## underdense amorphous InGaZnO4 of density 5.53 g/cm³, O atom (bonded to 2 In and 2 Zn; 3.15 Å from the defect) at interstitial H (charge +1; as a hydroxyl; nearest metals Zn at 2.3 Å, Ga at 2.5 Å, In at 2.6 Å, Zn at 2.8 Å and In at 2.9 Å)
r²SCAN results
remark: such values missed their lab check; a learned potential made the glass
quadrupole coupling C_Q of ¹⁷O: 1.65 MHz
field-gradient asymmetry η: 0.57